[PBEsol] RbKCu₄Cl₄I₂ (space group Pm), +1.5% isotropic strain within the (100) plane (remark: doubtful): harmonic average of the effective mass of holes over crystal directions = 5.890 m_e
[PET-OMAD-S (machine-learned potential)] Cr3Ge (space group Pm-3n): volume per atom = 11.6 Å³ per atom
[GW (G₀W₀@r²SCAN)] Mg₇Se₅Te₂ (space group R3m): calculated minimum direct energy gap = 3.182 eV
[rMS-RPBEl] Hf₄GaC₂Te (space group P6̄m2): volume per atom = 16.7 Å³ per atom
[r2SCAN] gallium(III) antimonide (space group Pa3̄), -0.8% isotropic strain within the (111) plane: unit cell dimension a = 7.484 Å, calculated density = 6.069 g/cm^3, average distance from each atom to its closest neighbor = 2.626 Å, shortest Ga nearest-neighbour distance = 2.625 Å, distance from Ga to its farthest first-shell neighbor = 2.703 Å, εzz (z normal to the (111) plane) = 0.428 % [observed: unstrained GaSb (F-43m): density 5.6137 g/cm³ (single crystal, 298 K)]
[PBEsol] monoclinic zinc tungsten oxide, at 10 gigapascals (remark: doubtful): harmonic average of the effective mass of holes over crystal directions = 1.018 m_e
[PET-OMAD-S (machine-learned potential)] AsF3 (space group Fm-3m): volume per atom = 9.7 Å³ per atom
[MACE-MPA-0+D3(BJ) (machine-learned potential)] CaSnBi₂O₈ (space group Imm2): bulk modulus B0 = 117 GPa